DFT results

At the DFT (PBEsol) level, C14 WBe2 (space group P63/mmc) shows a heat of formation of -0.3 eV/atom.

At the r2SCAN+rVV10 level, Bi$_4$Se$_3$S$_3$ (space group Pmc2$_1$, No. 26) shows a heat of formation of -0.4 eV/atom.